PuCl3(0001) surface (P63/m, hexagonal), film 6.2 angstroms in thickness by LDA+U+SOC => electron affinity 3.95 eV